Within ωB97X-D3(BJ), the transition state for the gas-phase ligand-exchange reaction GeH$_{4}$ + TiCl$_{4}$ → GeH$_{3}$Cl + TiHCl$_{3}$ (S = 0 pathway) is found to have a bond-breaking Ge···H distance of 1.79 Å, a Mayer bond index of the breaking Ge···H bond of 0.34, a bond-breaking Ti···Cl distance of 2.40 Å, a Mayer bond index of the breaking Ti···Cl bond of 0.71, an incipient Ge–Cl bond distance of 2.47 Å and a Mayer bond order of the forming Ge-Cl bond of 0.47.